{"compound": "an α-In2Se3-type monolayer of Ga2S3", "system": "at -1% biaxial strain, uniform polarization reversal at fixed lattice, starting with the fourfold metal below and sixfold above, s is the path length over all atoms", "method": "r2SCAN+rVV10", "remark": "not checked against measurements", "energy relative to the start at s = 2.3 Å [meV per 5-atom cell]": 105.0, "energy relative to the start at s = 2.62 Å [meV per 5-atom cell]": 89.5, "energy relative to the start at s = 2.94 Å [meV per 5-atom cell]": 62.5, "energy relative to the start at s = 3.26 Å [meV per 5-atom cell]": 31.9, "energy relative to the start at s = 3.58 Å [meV per 5-atom cell]": 8.8, "energy relative to the start at s = 3.92 Å [meV per 5-atom cell]": 0}